Simulation summary

* YCu$_2$O$_4$ in C2/c, monoclinic: PBE net moment 0.00 μB/atom